We ran r2SCAN meta-GGA on a (210) slab of ScNi4Ge2 (P4_2/mnm, tetragonal) (spin-paired calculation) and found that its work function is 4.18 eV.
We ran r2SCAN meta-GGA on a (102) slab of V2Re (I4/mmm, tetragonal) and found that its work function is 4.43 eV.